Computed values

compound	case	theory	remark	result
gaseous SeMePh	name: methyl(phenyl)selenium	CCSD(T)//ωB97X-D3(BJ)	not checked against measurements	vertical ionization energy 7.86 eV; adiabatic ionization potential 7.79 eV
gaseous CoBr3	name: cobalt tribromide	r2SCAN-D4//ωB97X-D3(BJ)	not checked against measurements; this method's vertical and adiabatic electronic energies are in an impossible order, so at least one is poor	vertical ionization energy 10.08 eV; IP_ad (cation rearranges during geometry optimization) 10.41 eV
gaseous LaPhCl2	name: dichloro(phenyl)lanthanum	B2GP-PLYP-D3(BJ)//ωB97X-D3(BJ)	not checked against measurements	vertical ionization energy 8.91 eV; IP_ad (cation rearranges during geometry optimization) 7.45 eV; vertical electron affinity 1.05 eV; EA (adiabatic, to the rearranged anion) 1.17 eV; VDE of the rearranged anion 1.36 eV
gaseous GaMe2(SiCl3)	name: dimethyl(trichlorosilyl)gallium	CCSD(T)//ωB97X-D3(BJ)	not checked against measurements	vertical ionization energy 9.45 eV; adiabatic ionization potential 8.55 eV; vertical electron affinity 0.51 eV; adiabatic electron affinity 1.08 eV; anion VDE 1.91 eV
gaseous SnCl2(NEtMe)	name: dichloro(ethylmethylamido)tin	CCSD(T)//ωB97X-D3(BJ)	not checked against measurements	vertical ionization energy 8.91 eV; vertical electron affinity 2.56 eV; adiabatic electron affinity 3.16 eV; anion VDE 3.78 eV
gaseous ZnCl2(SMe2)	name: dichloro(dimethyl sulfide)zinc	CCSD(T)//ωB97X-D3(BJ)	not checked against measurements	vertical ionization energy 10.08 eV; adiabatic ionisation energy (cation relaxes to weakly associated fragments) 9.05 eV; adiabatic electron affinity 0.62 eV; anion VDE 1.86 eV
gaseous Mo(vtms)(CO)5	name: pentacarbonyl(vinyltrimethylsilane)molybdenum	ωB97M-V//ωB97X-D3(BJ)	not checked against measurements	vertical ionization energy 7.65 eV; AEA (anion consists of loosely bound fragments) 0.72 eV; vertical photodetachment energy of the anion (loosely associated fragments) 1.99 eV
gaseous SbCl2(OtBu)	name: (tert-butoxo)dichloroantimony	B2GP-PLYP-D3(BJ)//ωB97X-D3(BJ)	not checked against measurements	vertical ionization energy 10.33 eV; adiabatic electron affinity 1.49 eV; anion VDE 3.11 eV
gaseous WCl3Br2	name: dibromotrichlorotungsten	CCSD(T)//ωB97X-D3(BJ)	not checked against measurements	vertical ionization energy 8.48 eV; adiabatic ionization potential 8.44 eV; vertical electron affinity 3.16 eV; adiabatic electron affinity 3.56 eV; anion VDE 3.66 eV
gaseous Te(NH2)(NEt2)	name: amido(diethylamido)tellurium	ωB97M-V//ωB97X-D3(BJ)	not checked against measurements	vertical ionization energy 7.92 eV; adiabatic electron affinity 0.31 eV; anion VDE 1.76 eV
gaseous MoCl4(thf)2	name: tetrachlorobis(tetrahydrofuran)molybdenum	PBE0-D3(BJ)//ωB97X-D3(BJ)	not checked against measurements	vertical ionization energy 7.42 eV; adiabatic ionization potential 7.29 eV; vertical electron affinity 2.26 eV; adiabatic electron affinity 2.70 eV; anion VDE 2.96 eV
gaseous Co(tBu-dad)2	name: bis(1,4-di-tert-butyl-1,4-diazabutadiene)cobalt	PBE0-D3(BJ)//ωB97X-D3(BJ)	not checked against measurements	vertical ionization energy 5.67 eV; adiabatic ionization potential 5.49 eV; vertical electron affinity 0.34 eV; adiabatic electron affinity 0.63 eV; anion VDE 0.79 eV
gaseous PdF(hfac)	name: fluoro(hexafluoroacetylacetonato)palladium	ωB97M-V//ωB97X-D3(BJ)	not checked against measurements	vertical ionization energy 10.25 eV; adiabatic ionization potential 9.87 eV; vertical electron affinity 2.58 eV; adiabatic electron affinity 3.33 eV
gaseous Pd(MeCp)(allyl)	name: (allyl)(methylcyclopentadienyl)palladium	ωB97M-V//ωB97X-D3(BJ)	not checked against measurements	vertical ionization energy 7.06 eV; adiabatic ionization potential 6.69 eV; EA (adiabatic, to the rearranged anion) 0.50 eV; VDE of the rearranged anion 1.19 eV
gaseous NbCl5(SMe2)	name: pentachloro(dimethyl sulfide)niobium	B2GP-PLYP-D3(BJ)//ωB97X-D3(BJ)	not checked against measurements	vertical ionization energy 9.85 eV; vertical electron affinity 2.39 eV; adiabatic electron affinity 2.80 eV; anion VDE 3.00 eV
gaseous Si(NiPr2)	name: (diisopropylamido)silicon	CCSD(T)//ωB97X-D3(BJ)	not checked against measurements	vertical ionization energy 6.21 eV; adiabatic ionization potential 5.90 eV